Simulation summary

Hf1 In1 N1 Zr1 (P2/m, no. 10), periodic 1/1 multilayer
functional: DFT-r2SCAN
mean distance from Hf to its 3 nearest neighbours: 2.241 Å
mean distance from Zr to its 3 nearest neighbours: 2.272 Å